Ba3Pd2P4 in C2/m, monoclinic
functional: HSE06
volume: 23.8 Å³ per atom